Calculated properties

r2SCAN+SOC gives tetragonal TiZnMg2 intermetallic [P4/mmm] a density of states within about 0.4 eV of the Fermi level of 0.761 states/eV per atom.